Calculated properties

Compound & Space group & System & Functional & Remark & Surface energy σ [J/m2] \\
\hline
(0 0 1) orthorhombic NbAu$_{2}$ surface & Cmcm, No. 63 & 9.6 Å film & PET-MAD-S 1.6 (machine-learned potential) & doubtful: the cells may differ in a second way, such as a distortion that only some of them made, so their differences needn't come from the stated change & 1.18 \\